Computed values

InGaZnO4 in a low-density amorphous state at 5.53 g/cm³, In atom (neighbours O at 2.10, 2.11, 2.11, 2.19 and 2.21 Å; nearest metal Ga at 3.12 Å; 5.01 Å from the defect) at an O vacancy (charge +1; the missing O was bonded to 3 In and 1 Ga; nearest metals In at 1.7 Å, Ga at 2.0 Å, In at 2.5 Å, In at 2.5 Å and Zn at 3.3 Å); LAK on r²SCAN geometries (remark: a learned potential made the glass; this form is never the stable one in HSE06); local s spin magnetization inside the PAW sphere 0.005 electrons; spin-up minus spin-down p occupancy of the atom's PAW sphere 0.002 electrons; net spin of d character in the atom's projector augmented-wave sphere 0.001 electrons